First-principles data

1. SbTeS in P-1: PET-OMAD-S+D3(BJ) (machine-learned potential) Hill-averaged shear modulus GH 17.44 GPa, VRH-averaged elastic modulus E 45.73 GPa, Poisson's ratio νH in the Hill approximation 0.311, longitudinal sound velocity vl (polycrystalline) 3.210 km/s, polycrystalline transverse sound velocity 1.681 km/s, Debye temperature from elastic constants 190.9 K
2. BaScCuTe3 in P21/m: SevenNet-l3i5+D3(BJ) (machine-learned potential) Hill-averaged shear modulus GH 15.49 GPa, VRH-averaged elastic modulus E 40.20 GPa, Poisson's ratio νH in the Hill approximation 0.298, longitudinal sound velocity vl (polycrystalline) 3.022 km/s, polycrystalline transverse sound velocity 1.621 km/s, Debye temperature from elastic constants 174.4 K
3. Zr3C2N in P-3m1: MACE-MPA-0 (machine-learned potential) Hill-averaged shear modulus GH 182.6 GPa, VRH-averaged elastic modulus E 445.3 GPa, C11 508.4 GPa, C12 145.2 GPa, C13 145.8 GPa, C33 488.3 GPa
4. H3SBr in R3m: DFT (LDA) (remark: doubtful: it relaxed to a cell whose proportions differ from the given one's by over 8%) Hill-averaged shear modulus GH 10.53 GPa, VRH-averaged elastic modulus E 27.26 GPa, C11 54.37 GPa, C12 17.05 GPa, C13 16.31 GPa, C33 19.40 GPa
5. Ca2WSeO8 in P2/c: PET-OMat-S (machine-learned potential) Hill-averaged shear modulus GH 28.57 GPa, VRH-averaged elastic modulus E 75.98 GPa, ω_max(Γ) of the simulation cell 872.5 cm^-1, Poisson's ratio νH in the Hill approximation 0.330, longitudinal sound velocity vl (polycrystalline) 4.793 km/s, polycrystalline transverse sound velocity 2.415 km/s
6. Fe5CoPdPt3 in Pmm2: EAM (force field) Hill-averaged shear modulus GH 49.05 GPa, VRH-averaged elastic modulus E 135.2 GPa, ω_max(Γ) of the simulation cell 261.7 cm^-1, energy relative to the composition-weighted average of Fe5CoPt4 and Fe5CoPd4 in their Pmmm forms 5.085 meV/atom, Poisson's ratio νH in the Hill approximation 0.378, longitudinal sound velocity vl (polycrystalline) 4.284 km/s
7. SrTaNO2 in Pmc21: DFT (r2SCAN) Hill-averaged shear modulus GH 97.67 GPa, VRH-averaged elastic modulus E 245.1 GPa, Poisson's ratio νH in the Hill approximation 0.255, longitudinal sound velocity vl (polycrystalline) 6.146 km/s, polycrystalline transverse sound velocity 3.526 km/s, Debye temperature from elastic constants 492.2 K
8. RbTl3La2In2O8 in C2/m: MACE-MPA-0 (machine-learned potential) Hill-averaged shear modulus GH 27.67 GPa, VRH-averaged elastic modulus E 74.13 GPa, ω_max(Γ) of the simulation cell 449.8 cm^-1, Poisson's ratio νH in the Hill approximation 0.339, longitudinal sound velocity vl (polycrystalline) 3.857 km/s, polycrystalline transverse sound velocity 1.902 km/s
9. CuBSSe in Cc: PET-OMAD-S (machine-learned potential) Hill-averaged shear modulus GH 55.84 GPa, VRH-averaged elastic modulus E 143.0 GPa, Poisson's ratio νH in the Hill approximation 0.281, longitudinal sound velocity vl (polycrystalline) 5.986 km/s, polycrystalline transverse sound velocity 3.306 km/s, Debye temperature from elastic constants 444.1 K
10. WSeS in Cm: r2SCAN+D3(BJ) Hill-averaged shear modulus GH 38.78 GPa, VRH-averaged elastic modulus E 94.66 GPa, energy relative to the composition-weighted average of WS2 and WSe2 in their R3m forms 0.951 meV/atom, Poisson's ratio νH in the Hill approximation 0.220
11. Ti6TlSnC2 in Fm-3m: MACE-MPA-0 (machine-learned potential) Hill-averaged shear modulus GH 76.78 GPa, VRH-averaged elastic modulus E 192.8 GPa, ω_max(Γ) of the simulation cell 504.6 cm^-1, energy relative to the composition-weighted average of Ti3SnC and Ti3TlC in their Pm-3m forms -9.338 meV/atom, Poisson's ratio νH in the Hill approximation 0.256, longitudinal sound velocity vl (polycrystalline) 5.779 km/s
12. Ca6CoNiMn2O12 in R32: PET-OMat-S+D3(BJ) (machine-learned potential) (remark: not the ground state) Hill-averaged shear modulus GH 74.29 GPa, VRH-averaged elastic modulus E 186.7 GPa, ω_max(Γ) of the simulation cell 646.7 cm^-1, Poisson's ratio νH in the Hill approximation 0.256, longitudinal sound velocity vl (polycrystalline) 7.251 km/s, polycrystalline transverse sound velocity 4.151 km/s
13. LiCdHgGaTe4 in I-4: PET-MAD-S 1.6 (machine-learned potential) Hill-averaged shear modulus GH 13.39 GPa, VRH-averaged elastic modulus E 35.37 GPa, ω_max(Γ) of the simulation cell 307.5 cm^-1, energy relative to the composition-weighted average of LiHg2GaTe4 and LiCd2GaTe4 in their I-42m forms 0.589 meV/atom, Poisson's ratio νH in the Hill approximation 0.321, longitudinal sound velocity vl (polycrystalline) 2.974 km/s
14. ordered Ta0.25Nb0.75CoP in Pm: SevenNet-l3i5 (machine-learned potential) Hill-averaged shear modulus GH 81.75 GPa, VRH-averaged elastic modulus E 219.8 GPa, ω_max(Γ) of the simulation cell 379.6 cm^-1, energy relative to the composition-weighted average of TaCoP and NbCoP in their Pnma forms -1.204 meV/atom, Poisson's ratio νH in the Hill approximation 0.344, longitudinal sound velocity vl (polycrystalline) 6.247 km/s
15. AgZnCdGaTe4 in Pm: vdW-DF2 Hill-averaged shear modulus GH 10.87 GPa, VRH-averaged elastic modulus E 28.99 GPa, ω_max(Γ) of the simulation cell 183.3 cm^-1, Poisson's ratio νH in the Hill approximation 0.334, longitudinal sound velocity vl (polycrystalline) 2.950 km/s, polycrystalline transverse sound velocity 1.472 km/s
16. NaAg3ZrS4 in P-43m: MACE-MPA-0 (machine-learned potential) Hill-averaged shear modulus GH 13.87 GPa, VRH-averaged elastic modulus E 36.34 GPa, C11 56.81 GPa, C12 19.48 GPa, C44 11.35 GPa, ω_max(Γ) of the simulation cell 345.9 cm^-1
17. In2GaTe3 in C2/m: MACE-MPA-0 (machine-learned potential) Hill-averaged shear modulus GH 17.06 GPa, VRH-averaged elastic modulus E 44.43 GPa, Poisson's ratio νH in the Hill approximation 0.302, longitudinal sound velocity vl (polycrystalline) 3.058 km/s, polycrystalline transverse sound velocity 1.629 km/s, Debye temperature from elastic constants 175.6 K
18. Fe2BiSbO8 in Immm: DFT (PBEsol) (remark: not the ground state; doubtful) Hill-averaged shear modulus GH 70.75 GPa, VRH-averaged elastic modulus E 183.9 GPa, ω_max(Γ) of the simulation cell 651.4 cm^-1, energy relative to the composition-weighted average of FeBiO4 and FeSbO4 in their Cmmm forms 6.229 meV/atom, Poisson's ratio νH in the Hill approximation 0.299, longitudinal sound velocity vl (polycrystalline) 5.919 km/s
19. ordered Mg0.75Zn0.25CN2 in R-3m: PET-OMat-S (machine-learned potential) Hill-averaged shear modulus GH 29.22 GPa, VRH-averaged elastic modulus E 79.28 GPa, C11 128.7 GPa, C12 38.40 GPa, C13 59.51 GPa, C33 353.2 GPa
20. ZnSiO3 in Pnma: rigid-ion Morse (force field) Hill-averaged shear modulus GH 117.1 GPa, VRH-averaged elastic modulus E 302.6 GPa, ω_max(Γ) of the simulation cell 938.1 cm^-1, Poisson's ratio νH in the Hill approximation 0.292, longitudinal sound velocity vl (polycrystalline) 8.524 km/s, polycrystalline transverse sound velocity 4.620 km/s
21. In5Ga2As7 in R3m: PET-OMat-S (machine-learned potential) Hill-averaged shear modulus GH 27.25 GPa, VRH-averaged elastic modulus E 69.43 GPa, C11 91.68 GPa, C12 32.95 GPa, C13 27.62 GPa, C33 100.8 GPa
22. RbNaLiAsCl6 in R3: SevenNet-l3i5+D3(BJ) (machine-learned potential) Hill-averaged shear modulus GH 4.87 GPa, VRH-averaged elastic modulus E 13.12 GPa, ω_max(Γ) of the simulation cell 291.2 cm^-1, energy relative to the composition-weighted average of RbLi2AsCl6 and RbNa2AsCl6 in their R-3 forms 4.099 meV/atom, Poisson's ratio νH in the Hill approximation 0.348, longitudinal sound velocity vl (polycrystalline) 2.966 km/s
23. CsRbNaAs in P63mc: DFT (PBEsol) Hill-averaged shear modulus GH 7.59 GPa, VRH-averaged elastic modulus E 18.96 GPa, ω_max(Γ) of the simulation cell 147.4 cm^-1, energy relative to the composition-weighted average of Rb2NaAs and Cs2NaAs in their P63/mmc forms 6.128 meV/atom, Poisson's ratio νH in the Hill approximation 0.249, longitudinal sound velocity vl (polycrystalline) 2.530 km/s
24. Sc5ZrP6 in C2/m: PET-OMat-S (machine-learned potential) Hill-averaged shear modulus GH 64.38 GPa, VRH-averaged elastic modulus E 158.8 GPa, Poisson's ratio νH in the Hill approximation 0.233, longitudinal sound velocity vl (polycrystalline) 7.058 km/s, polycrystalline transverse sound velocity 4.162 km/s, Debye temperature from elastic constants 517.4 K